First-principles data

Calculations on LaYFe2O6 (P4/mmm) with GGA-PBE yield a net magnetic moment of 0.57 μB/atom. Calculations on Mg4OsN4 (P-43m) with GGA-PBEsol (remark: doubtful) yield a net magnetic moment of 0.19 μB/atom.